Simulation summary

Compound & Symmetry & Functional & Remark & Result \\
\hline
trigonal Sc$_{2}$C(0001)/paraelectric BaAl$_{2}$O$_{4}$(0001) & - & r2SCAN+rVV10 with HSE06 band edges & this method failed a lab check: a barrier's change between two metals on one substrate & Φ$_{Bn}$ 0.705 eV; Φ$_{Bp}$ 4.93 eV \\
PtGa$_{2}$ contact to GaAs(001) & - & r2SCAN & - & interface energy per unit area 0.845 J/m2 \\
Mo$_{0.25}$W$_{0.75}$Te$_{2}$/PtTe$_{2}$ van der Waals heterostructure & - & r2SCAN+rVV10 with HSE06 band edges & - & conduction band discontinuity ΔE$_{c}$ (positive if higher in Mo$_{0.25}$W$_{0.75}$Te$_{2}$) 0.227 eV \\
orthorhombic Zn$_{2}$SnSiN$_{4}$ & Pmn2$_{1}$, orthorhombic & HISS & - & HISS-predicted energy gap 3.40 eV; theoretical excess of the smallest direct bandgap over the fundamental bandgap at the HISS level 0.00 eV \\
rhombohedral MgAl$_{2}$Se$_{4}$(0001)/orthorhombic YAlO$_{3}$(110) heterojunction & - & r2SCAN+rVV10 with HSE06 band edges & - & valence band discontinuity ΔE$_{v}$ (positive if higher in MgAl$_{2}$Se$_{4}$) 2.17 eV; conduction band discontinuity ΔE$_{c}$ (positive if higher in MgAl$_{2}$Se$_{4}$) -3.23 eV \\
tetragonal BaMoO$_{4}$(112)/rhombohedral Ba$_{3}$W$_{2}$O$_{9}$(11$\bar{2}$3) heterojunction & - & r2SCAN+rVV10 with HSE06 band edges & - & valence band discontinuity ΔE$_{v}$ (positive if higher in BaMoO$_{4}$) -0.727 eV; conduction band discontinuity ΔE$_{c}$ (positive if higher in BaMoO$_{4}$) -0.126 eV \\
rhombohedral NaTlO$_{2}$(10$\bar{1}$4)/cubic Si(111) heterojunction & - & r2SCAN+rVV10 with HSE06 band edges & - & valence band discontinuity ΔE$_{v}$ (positive if higher in NaTlO$_{2}$) -1.88 eV; conduction band discontinuity ΔE$_{c}$ (positive if higher in NaTlO$_{2}$) -1.17 eV \\
a-Al$_{0.5}$Mg$_{0.5}$O$_{0.76}$N$_{0.33}$/GaN interface & - & r2SCAN & a learned potential made the glass & gate insulator density ρ$_{ins}$ 2.89 g/cc; ε$_{∞}$ of the gate dielectric 3.24 \\
double perovskite Ba$_{2}$YBiO$_{6}$ & Fm$\bar{3}$m, cubic & HSE06 & - & theoretical direct band gap 3.86 eV; theoretical band gap with SOC 3.90 eV \\
monoclinic Sc$_{2}$Si$_{2}$O$_{7}$ (scandium disilicate) & P2$_{1}$/c, monoclinic & r2SCAN & - & optical dielectric constant calculated with r2SCAN 3.37 \\
monoclinic As$_{2}$Te$_{3}$(100)/rhombohedral ZnPdF$_{6}$(0001) interface & - & r2SCAN+rVV10 & - & interfacial work of separation 0.930 J/m2; shortest interfacial contact distance 1.93 Å; interface dipole -3.94 eV \\
tetragonal YSi$_{2}$(001)/monoclinic La$_{2}$Si$_{2}$O$_{7}$(001) & - & r2SCAN+rVV10 with HSE06 band edges & this method failed a lab check: a barrier's change between two metals on one substrate & Φ$_{Bn}$ 2.52 eV; Φ$_{Bp}$ 4.43 eV \\
cubic LaCd(100)/cubic TiN(100) interface & - & r2SCAN+rVV10 & - & interfacial work of separation 1.71 J/m2; shortest interfacial contact distance 2.54 Å; contact potential difference V$_{CPD}$ 0.224 eV \\
hexagonal InGaO$_{3}$(0001)/cubic Rb$_{2}$Te(111) interface & - & r2SCAN+rVV10 & - & interfacial work of separation 0.605 J/m2; shortest interfacial contact distance 2.58 Å; interface dipole 0.922 eV \\
tetragonal NaMgAs(001)/hexagonal MoTe$_{2}$(0001) interface, coincidence cell 2 & - & r2SCAN+rVV10 & - & interfacial work of separation 0.329 J/m2; shortest interfacial contact distance 3.26 Å; interface dipole -1.06 eV \\
I-42d MgGeP2(001) on P63/mmc MoSe2(0001) & - & r2SCAN+rVV10 with HSE06 band edges & - & valence band discontinuity ΔE$_{v}$ (positive if higher in MgGeP$_{2}$) 0.00404 eV; conduction band discontinuity ΔE$_{c}$ (positive if higher in MgGeP$_{2}$) 0.688 eV \\
cubic BaZrO$_{3}$(110)/tetragonal HfO$_{2}$(100) interface & - & r2SCAN+rVV10 & - & interfacial work of separation 1.94 J/m2; shortest interfacial contact distance 2.01 Å; interface dipole 0.0293 eV \\
cubic GaAs(110)/rhombohedral CuAlO$_{2}$(01$\bar{1}$2) heterojunction & - & r2SCAN+rVV10 with HSE06 band edges & - & valence band discontinuity ΔE$_{v}$ (positive if higher in GaAs) 1.07 eV; conduction band discontinuity ΔE$_{c}$ (positive if higher in GaAs) -1.12 eV \\
P42/mnm TiO2(100) on Fd-3m C(110) & - & r2SCAN+rVV10 with HSE06 band edges & - & valence band discontinuity ΔE$_{v}$ (positive if higher in TiO$_{2}$) -1.68 eV; conduction band discontinuity ΔE$_{c}$ (positive if higher in TiO$_{2}$) -3.61 eV \\
CsCl-type NdHg(100)/cubic BaZrO$_{3}$(100) interface & - & r2SCAN+rVV10 & - & shortest interfacial contact distance 2.58 Å; interface dipole 1.27 eV \\
cuprite Cu$_{2}$O(110)/cubic GeTe(110) heterojunction, coincidence cell 2 & - & r2SCAN+rVV10 with HSE06 band edges & - & valence band discontinuity ΔE$_{v}$ (positive if higher in Cu$_{2}$O) -1.11 eV; conduction band discontinuity ΔE$_{c}$ (positive if higher in Cu$_{2}$O) 0.558 eV \\
P21/m Pt6Si5(001) on F-43m BeS(111)B & - & r2SCAN+rVV10 with HSE06 band edges & this method failed a lab check: a barrier's change between two metals on one substrate & Φ$_{Bn}$ 1.63 eV; Φ$_{Bp}$ 2.45 eV \\
P-6m2 MoP(0001) on I-42d CdSnP2(110), fit 2 & - & r2SCAN+rVV10 with HSE06 band edges & this method failed a lab check: a barrier's change between two metals on one substrate & Φ$_{Bn}$ 0.253 eV; Φ$_{Bp}$ 0.946 eV \\
cubic ScAl$_{3}$(110)/fluorite-type HgF$_{2}$(110) & - & r2SCAN+rVV10 with HSE06 band edges & this method failed a lab check: a barrier's change between two metals on one substrate & Φ$_{Bn}$ -0.468 eV; Φ$_{Bp}$ 2.95 eV \\
anti-ThCr2Si2-type Gd$_{2}$BiO$_{2}$(101)/trigonal SrZn$_{2}$P$_{2}$(0001) interface & - & r2SCAN+rVV10 & this method failed a lab check: work of separation & interfacial work of separation 1.17 J/m2 \\
PbWO$_{4}$(101) (scheelite type) with an Au(001) overlayer & - & r2SCAN+rVV10 & - & interfacial separation 2.56 Å \\
cubic Pd$_{3}$Sn(100)/cubic KMnF$_{3}$(100) & - & r2SCAN+rVV10 with HSE06 band edges & this method failed a lab check: a barrier's change between two metals on one substrate & Φ$_{Bn}$ 3.60 eV; Φ$_{Bp}$ 1.48 eV \\
ZrO$_{2}$(210) (polar orthorhombic hafnia structure) with an In(101) overlayer & - & r2SCAN+rVV10 & this method failed a lab check: a work of adhesion's change between two substrates & interfacial work of separation 0.710 J/m2; adhesion work (no more than twice the surface energy of the metal) 0.711 J/m2; contact angle θ 67.9 degrees \\
SrFI/MoSe$_{2}$ van der Waals heterostructure & - & HSE06 with r2SCAN's spin-orbit shift & - & theoretical bandgap of MoSe$_{2}$ 1.79 eV; theoretical bandgap of SrFI 5.42 eV \\
LaOBr(001) (matlockite type) with a Sn(100) overlayer & - & r2SCAN+rVV10 & this method failed a lab check: a work of adhesion's change between two substrates & interfacial work of separation 0.290 J/m2 \\
orthorhombic Sc$_{3}$SbTe$_{2}$ & Immm, orthorhombic & r2SCAN+rVV10 & - & atomic volume 25.2 A^3/atom \\
face-centered cubic Ag(100)/cubic SrF$_{2}$(111) interface, coincidence cell 2 & - & r2SCAN+rVV10 & - & shortest interfacial contact distance 2.52 Å; interface dipole 0.751 eV \\